{"formula": "bare Ru(0001)", "case": "bis(cyclopentadienyl)ruthenium adsorbed on a full inhibitor layer of butanal (bound by butanal → C4H7O* + ½ H2; 3.8 per nm²), less one molecule per cell,, 1.57 nm² cell", "xc": "rev-vdW-DF2//r2SCAN+rVV10", "remark": "not checked against measurements", "molecular adsorption energy (negative if bound) [eV]": -0.78}
{"formula": "CHF3 on OH-terminated 4H-SiC(0001), all top-layer Si dangling bonds capped by OH", "case": "associative (non-dissociative) adsorption at 1.02 nm⁻²", "xc": "rev-vdW-DF2//r2SCAN+rVV10", "remark": "not checked against measurements; an idealized termination", "adsorption energy (negative if bound) [eV]": -0.19}
{"formula": "thermal ALD of RuSi on Ru/Si-terminated CsCl-type RuSi(110) from Ru(Me-amd)2(CO)2, then SiH3N(CH3)2", "case": "doses: 10 Pa for 2 s then 100 Pa for 10 s, with 5 s purges, Me-amd: N,N'-dimethylacetamidinate", "xc": "a mean-field microkinetic model on optB88-vdW//rev-vdW-DF2 (worse than guessing on published processes)", "remark": "this model missed its lab check; growth from the precursor alone may be false; the model has no sink for the precursor's carbon, so any that stays limits growth; self-limited growth, off the film's composition, with solid C favoured", "net Ru growth per cycle (400 °C) [atoms/nm²]": 1.1, "net Si growth per cycle (400 °C) [atoms/nm²]": 1.6}
{"formula": "an O vacancy with added S near the interface of amorphous Al2O3 on amorphous In3GaZn2O8", "case": "0.4 Å into the amorphous Al2O3 from interface 1", "xc": "DFT-HSE06", "remark": "one site in one model; this method missed its lab check", "isotropic S-33 hyperfine coupling of the atom with the most spin (charge state +3) [MHz]": 22.4}